Calculated properties

crystal & space group & case & theory & remark & result \\
\hline
bilayer of H-MoSTe (S-Mo-Te from the bottom) on H-MoSTe (Te-Mo-S from the bottom) in AbA CbC stacking & - & stacking sequence read from the bottom up, capital letters denote anions & optB86b-vdW & not checked against measurements; sensitive to the choice of valence shells & ΔE relative to AbA BaB stacking -8.93 meV per unit cell; interlayer distance between facing atomic planes 2.889 angstrom \\
4H-SiC & - & Be–P defect pair (BeSi–PC), lowest-energy configuration for each charge state & HSE06 hybrid DFT & not checked against measurements & ε(-/0) − E$_{v}$ 0.76 eV; pressure coefficient of the (0/-1) transition level relative to the valence band maximum 9 meV/GPa; linear pressure coefficient of E$_{CBM}$ − ε(0/-1) -6 meV/GPa \\
the reaction Mo(acac)3* → Mo(CH3C(O)CC(CH3)O)(acac)2* + H* on Mo(110) precovered with 9.1 O per nm² & - & 1.75 nm² cell, acac: acetylacetonate & optB88-vdW//rev-vdW-DF2 & the same calculation in rev-vdW-DF2 missed its lab check on clean surfaces' barriers; the barrier may be too high, as the path starts above the reactants' lowest state & E$_{a}$ from the adsorbed reactant 1.19 eV; saddle-point energy with respect to the gaseous reactant -3.38 eV; change in transition-state energy from the clean surface, with both energies relative to the gas 2.47 eV \\
the reaction BH3* → BH2* + H* on Ru(0001) precovered with 1.3 hfac per nm² & - & 1.59 nm² cell, hfac: hexafluoroacetylacetonate & rev-vdW-DF2 & this method missed its lab check on clean surfaces' barriers & E$_{a}$ from the adsorbed reactant 0.31 eV; reverse reaction barrier with respect to separately adsorbed products 0.21 eV \\
tetragonal SrTiO3 & I4/mcm & Cd on Ti's site, net spin 1 μB at charge -1 and 0 μB at charge -2 & r2SCAN meta-GGA & one charge is never the lowest (negative U); one charge would lose its carrier to a band; depends on the cell's size; may include a distortion of the host itself; such values missed their lab check & effective phonon energy at charge -1, -1/-2 configuration coordinate 29 meV; energy released on relaxing charge state -2 from the equilibrium geometry of charge state -1 to its own 0.62 eV; Huang–Rhys factor in charge state -2, starting from the geometry of charge state -1 11; effective phonon energy at charge -2, -1/-2 configuration coordinate 38 meV; 0 K emission peak width (FWHM) for capture of a CBM electron by the -1 charge state 0.48 eV \\
BP & F$\bar{4}$3m, #216 & N substituting for P at the (111) coherent twin boundary, twinned by rotation, not reflection, net charge 0 & HSE06 on r²SCAN geometries (VASP) & not checked against measurements & segregation energy at the site closest to the fault plane (negative = bound) 0.092 eV; segregation energy at the lowest-energy site near the fault (negative = bound) 0.002 eV \\
an O vacancy near the interface of HfO2/SiO2 on Si0.5Ge0.5(001) strained to Si & - & 0.3 Å into the Si0.5Ge0.5 from interface 1, the upper (001) face of Si0.5Ge0.5 against SiO2, total charge +1, reaction: Si-H-Si → Si-Si + H on a nearby anion & r²SCAN + harmonic transition-state theory & one path at one site in one model; only H's modes are counted; no tunnelling; not checked against measurements & factor by which the forward reaction is faster with hydrogen than with deuterium at 125 °C 1.6; factor by which the forward reaction is faster with hydrogen than with deuterium at 400 °C 1.5 \\
fluorinated (010)-oriented beta-phase Ga$_{2}$O$_{3}$, fluorine areal density 11.6×10¹⁴ cm⁻² & - & ligand transfer F* + TiCl4 → Cl* + TiFCl3, which hands Cl to a top Ga atom (originally bonded to 3 F and 2 O; already with 2 Cl in place of as many F), periodic surface cell, 1.37 nm² in area & r²SCAN+rVV10 & this method missed its lab check on barriers; a higher saddle may lie on the way; a more strongly bound state lies off this path; no saddle was found; the ligand ends on another atom; the surface is metastable, as it has a lower form & overall barrier including desorption (largest rise from any state to a later one) 0.86 eV \\
hydroxylated α-Al$_{2}$O$_{3}$(0001) (15.3 bridging OH/nm²) & - & ordered monolayer of the aminosilane C16H34F3NSi (O-H* + R-SiMe2(NMe2) → O-SiMe2R* + HNMe2, R = 12,12,12-trifluorododecyl), 2.04 × 10¹⁴ molecules/cm², 2 per cell & optB88-vdW on rev-vdW-DF2 geometries & this kind of calculation missed its lab check; such changes were mostly too negative & coating-induced vacuum level shift without band bending 0.67 eV \\
Si$_{0.5}$Ge$_{0.5}$(100)-(2×1) with the dangling bond of every dimer atom saturated by one Cl & - & Ga atom (in C2H6Ga; bonded to 2 C, and to 2 Cl of the surface) of reacted GaMe3 (split into C2H6ClGa (with Cl from the slab, on Cl) and CH3 (on Ge)), coverage 0.82 × 10¹⁴ cm⁻² & PBEsol ΔSCF on r²SCAN+rVV10 geometries & its lab check passed, but had no case like this; one random arrangement of the alloy; its calibration, in a metal, may not carry over; other products may be lower & Ga 2p3/2 BE (vs. E$_{vac}$ of the adsorbate-free surface, one-point calibration to experiment) 1122.79 eV \\
diffusion of the pair of substitutional Cu and a vacancy on Ti sites along the Σ3 (111)[1-10] symmetric tilt grain boundary in rock-salt TiN & - & - & RPBE & not checked against measurements & E$_{m}$ along [1$\bar{1}$0] 2.80 eV; E$_{m}$ along [11$\bar{2}$] 2.80 eV; lowest-direction migration energy relative to bulk 0.18 eV; migration barrier in the easiest direction minus the bulk's, plus the segregation energy 0.33 eV \\
InGaZnO$_{4}$ (R3m) containing 3.1×10²¹ cm⁻³ of Ti_Zn defects (25% of Zn sites) & - & Ga/Zn layer-ordered crystal, charge-neutral dopants repeated periodically, cell at the pristine-host r2SCAN lattice, dopant site symmetry m (Cs) & r2SCAN meta-GGA & not checked against measurements; another form is close in energy, and other methods may prefer it & average relative change in lattice parameter for an unconstrained cell 0.639 %; stress-free strain along c 0.476 %; lattice strain perpendicular to the c axis upon cell relaxation 0.721 %; linear lattice strain per unit dopant concentration 2.08 Å^3; computed E$_{g}$(strained) − E$_{g}$(unstrained) for the dopant-induced lattice strain alone -0.070 eV \\
reaction (Cp)* → CHCHCHCHCH* on Al-terminated NiAl(100) & - & - & r²SCAN+rVV10//rev-vdW-DF2 & not checked against measurements & reaction energy with each species adsorbed separately 0.11 eV \\
hydroxylated monoclinic HfO$_{2}$($\bar{1}$11) (2.3 terminal and 2.3 bridging OH per nm²) with 0.8 HF per nm² added & - & recoil ejection of F from the surface, F knocked outward at 0° to the surface normal, starting 0.16 Å below the highest atom, 1 F-Hf bond to the substrate, 1.31 nm² supercell at 0 K & HSE06 on r²SCAN geometries & not checked against measurements & single-point removal energy of neutral F with no geometry optimization 7.01 eV \\
amorphous gallium-zinc oxide (1:1 Ga:Zn) & - & O atom (of a hydroxyl; neighbours Zn at 1.94 Å (which has 4 O), Zn at 2.08 Å (4 O), Zn at 2.20 Å (4 O); H at 0.968 Å; 0.97 Å from the defect) at interstitial H (charge +1; as a hydroxyl; nearest metals Zn at 2.3 Å, Zn at 2.4 Å, Zn at 2.4 Å, Zn at 2.6 Å and Ga at 3.6 Å) & r2SCAN meta-GGA & such values missed their lab check; a learned potential made the glass & oxygen-17 quadrupolar coupling C_Q -5.97 MHz; EFG asymmetry parameter η 0.55 \\
the reaction AlHCl* → AlCl* + H* on Al-terminated D023-ZrAl3(110) & - & - & r²SCAN+rVV10//rev-vdW-DF2 & this method puts whole depositions too far uphill & reaction energy with each species adsorbed separately 0.05 eV \\
gas-phase protolysis MnCp2 + CH3SH → Mn(CH3S)Cp + CpH & - & - & ωB97M-V//ωB97X-D3(BJ) & - & ratio of the Eckart tunneling-corrected to the uncorrected rate constant for the highest TS at 100 °C 0.74; ratio of the Eckart tunneling-corrected to the uncorrected rate constant for the highest TS at 200 °C 0.76; ratio of the Eckart tunneling-corrected to the uncorrected rate constant for the highest TS at 300 °C 0.79; ratio of the Eckart tunneling-corrected to the uncorrected rate constant for the highest TS at 400 °C 0.80 \\
amorphous indium-gallium oxide (2:1 In:Ga) & - & In atom (bonded to 5 O; 3.37 Å from the defect) at interstitial H (charge -1; as H on metal; nearest metals Ga at 1.7 Å, In at 1.9 Å, Ga at 3.0 Å, In at 3.2 Å and In at 3.4 Å) & LAK on r²SCAN geometries & such values missed their lab check, which had only other elements; a learned potential made the glass; the structure isn't a minimum in HSE06; usually not the lowest form at this charge & ¹¹⁵In nuclear quadrupole coupling constant (C_Q) 117 MHz \\
amorphous mixed oxide of indium, gallium and zinc in the atomic proportions 1:4:1 & - & H atom (of a hydroxyl; nearest O at 0.970 and 2.38 Å; its O has Ga at 1.87 Å (which has 4 O), In at 2.37 Å (6 O)) at interstitial H (charge -1; as a hydroxyl; nearest metals Ga at 2.4 Å, In at 2.7 Å, Ga at 3.0 Å, Ga at 3.3 Å and Ga at 3.4 Å) & r2SCAN meta-GGA & such values missed their lab check, which had only other elements; a learned potential made the glass; metals trap two of the electrons, and in HSE06 such forms are almost never as stable as charge +1; includes a lasting rearrangement of the glass & quadrupolar coupling C_Q(²H) 0.286 MHz; EFG asymmetry parameter η 0.07 \\
Zn$_{2}$SnO$_{4}$ & P4$_{1}$22, #91 & Au interstitial ($\mathrm{Au_{i}}$) & r²SCAN with HSE06 band edges & a lower state may be missing; the guest may have taken a host atom's site; a further charge may be stable; a charge may not be stable; the carriers may be the host's own & maximum stable charge state, q$_{max}$ 5 e \\
oxidation of the Ge–Si bond in SiGe (modeled as a Ge(SiH$_{3}$)$_{2}$(OH)-SiH$_{3}$ cluster) by H$_{2}$O$_{2}$ together with F⁻ in aqueous solution & - & +3 explicit H2O, [preassociated etchant] = 1 M, stepwise oxidation & ωB97M-V/SMD//B3LYP-D4 & this method missed its lab check & Gibbs energy of the fourth intermediate relative to the separated reactants (with the bond broken and nothing in its place, 25 °C) 31.2 kJ/mol; Gibbs energy of the fifth transition state relative to the separated reactants (Ge-O forms, O-O breaks and 3 H transfers, 25 °C) 69.5 kJ/mol; free energy of the product complex with respect to the isolated reactants at 25 °C -424.2 kJ/mol \\
Pd_Rh defect 1.8 Å below the Rh(100) surface & - & - & BEEF-vdW on rescaled rev-vdW-DF2 geometries & the same calculation in rev-vdW-DF2 missed its lab check on pure metals & substitution energy E$_{sub}$ (Pd on the Rh site, elemental solid reference states) 0.37 eV; ΔE$_{seg}$ (this site minus the equivalent site at 3.7 Å depth) 0.07 eV \\
α-cristobalite SiO$_{2}$(101) slab with single (Q3) silanols at a coverage of 4.9 nm⁻² & - & C atom (in a molecule with no bond to the surface; bonded to 3 H and C; one of 2 alike) of intact adsorbed SiHMe(OEt)2, coverage 0.61 × 10¹⁴ cm⁻² & r²SCAN ΔSCF on r²SCAN+rVV10 geometries & not checked against measurements & core-level C 1s binding-energy shift (relative to C bonded to 3 H and C in gaseous SiHMe(OEt)2) -0.08 eV; initial-state part of the C 1s shift (relative to C bonded to 3 H and C in gaseous SiHMe(OEt)2) 0.64 eV; final-state (screening) part of the C 1s shift (relative to C bonded to 3 H and C in gaseous SiHMe(OEt)2) -0.72 eV \\
gaseous HMe-amd & - & name: N,N'-dimethylacetamidine & binary-encounter-Bethe (BEB) theory on G0W0 levels//ωB97X-D3(BJ) & this method missed its lab check & σ$_{max}$ (total electron-impact ionization) 16.2 Å² \\
V_O defect in the interface region of a-La$_{2}$O$_{3}$ on a-SiO$_{2}$ & - & site in the amorphous La$_{2}$O$_{3}$ film, 2.4 Å off interface 1, CN = 3 (La) & HISS & one site in one model; a lower structure may be missing; the same calculation in HSE06 missed its lab check & E$_{t}$ − E$_{v}$ (+2/+1), a-La$_{2}$O$_{3}$ 3.65 eV \\
ordered AlSb$_{0.125}$As$_{0.875}$ & F$\bar{4}$3m, #216 & substitutional Se on the Sb site (SeSb), atomically ordered alloy & HSE06 hybrid DFT & - & shortest Se–Al bond length, q = +1 2.54 angstrom; displacement of Se from the lattice site in charge state +1 0.01 angstrom \\
the gas-phase abstraction Pt(CH3)2(cod) + NH2 → Pt(cyclo[CH2CH2CHCHCH2CHCHCH])(CH3)2 + NH3 & - & cod: 1,5-cyclooctadiene & ωB97X-D3(BJ) & - & molar activation entropy from infinitely separated reactants along the doublet reaction path at 1 bar and 298 K -131.4 J/(mol K); zero-point vibrational energy contribution to the enthalpy of activation from separated reactants along the doublet path -3.3 kJ/mol \\
initially bare Si-Co-Si-trilayer-terminated CoSi$_{2}$(111) after adsorption of 12.8 S per nm² & - & reaction S(g) → S(surface), periodic surface cell, 1.10 nm² in area & rev-vdW-DF2//r²SCAN+rVV10 & not checked against measurements; a rebuilt layer, which a real surface needn't reach & avg. reaction energy, zero to current coverage -4.13 eV \\
h-BN & - & B vacancy (VB), spin magnetic moments of 2 and 1 μB in charge states -1 and -2, respectively & HISS & - & mass-weighted atomic displacement between the relaxed -1 and -2 charge states 5.61 amu^½ Å; maximum atomic displacement between charge states -1 and -2 1.01 angstrom \\
2H-WSe2 (P63/mmc) with Cl on 6.25% of the Se sites (2.0×10²¹ cm⁻³) & - & bulk layered crystal, periodic array of neutral dopants, at the undoped r2SCAN+rVV10 lattice, no spin-orbit coupling & TASK on r²SCAN+rVV10 geometries & not checked against measurements & undoped-host energy of the conduction valley 0.25 of the way from K toward H, measured from the CBM 0.096 eV; variation with doping of E$_{c}$ − E$_{CBM}$ for the valley at 0.25 of the way from K to H 0.170 eV; E$_{VBM}$ − E$_{v}$(K) in the undoped host 0.222 eV; shift on doping of the K hole-valley depth below the valence band maximum -0.048 eV \\
gaseous WSCl & - & name: chlorosulfidotungsten & binary-encounter-Bethe (BEB) theory on G0W0 levels//ωB97X-D3(BJ) & not checked against measurements & rate coefficient for ionization by electron impact (Maxwell–Boltzmann distribution, k_BT_e = 2 eV) 5.6e-16 m³/s; rate coefficient for ionization by electron impact (Maxwell–Boltzmann distribution, k_BT_e = 3 eV) 4.2e-15 m³/s; rate coefficient for ionization by electron impact (Maxwell–Boltzmann distribution, k_BT_e = 5 eV) 2.4e-14 m³/s; rate coefficient for ionization by electron impact (Maxwell–Boltzmann distribution, k_BT_e = 10 eV) 1.1e-13 m³/s \\
amorphous gallium-zinc oxide (2:1 Ga:Zn) & - & O atom (bonded to 3 Ga at 1.85 to 1.96 Å), defect-free, melt-quenched sample 6 & LAK on r²SCAN geometries & such values missed their lab check; a learned potential made the glass & oxygen-17 quadrupolar coupling C_Q 4.08 MHz \\